DFT results

When LiSbSe2 [R-3m, no. 166] is calculated with LDA, the hole mass (harmonic mean over directions) is 0.651 m_e. When Ru2HfAs2 [I4/mmm, no. 139] is calculated with LDA, the lowest optical phonon at the zone centre (negative if imaginary) is 48.83 cm⁻¹. When Al5As3Sb2 [R3m, no. 160] is calculated with r²SCAN, the lowest optical phonon at the zone centre (negative if imaginary) is 43.70 cm⁻¹. When CuTaTiC [R3m, no. 160] is calculated with PET-MAD-S 1.6 (machine-learned potential), the volume is 13.1 Å³/atom. We ran HSE06 on Ga2Au2Te3Se [C2, no. 5] and found that its volume is 28.6 Å³/atom. We ran WC on Mg3CaSe4 [Pm-3m, no. 221] and found that its volume is 21.8 Å³/atom. When AlNb4GeC2 [P-6m2, no. 187] is calculated with SG4, the density of states within about 0.2 eV of the Fermi level is 0.373 states/eV per atom. We ran r²SCAN on BaNaAs [F-43m, no. 216] and found that its formation energy is -1.03 eV/atom. We ran PBEsol on ThCaRb2S4 [P2/m, no. 10] and found that its transverse speed of sound in a polycrystal is 2.366 km/s and its elastic Debye temperature is 257.1 K. When AuSO4 [I-4] is calculated with HSE06, the theoretical band gap is 0.00 eV. We ran PBEsol on NbTaLi2O4 [P-3m1, no. 164] ((2,2) superlattice) and found that its bulk modulus is 169 GPa. When BiSnIn2Ni [P3m1, no. 156] is calculated with PBEsol, the elastic constant C33 is 75.07 GPa, the elastic constant C44 is 34.74 GPa, the Poisson's ratio (Hill average) is 0.353, the longitudinal speed of sound in a polycrystal is 3.172 km/s, the transverse speed of sound in a polycrystal is 1.511 km/s and the elastic Debye temperature is 175.1 K.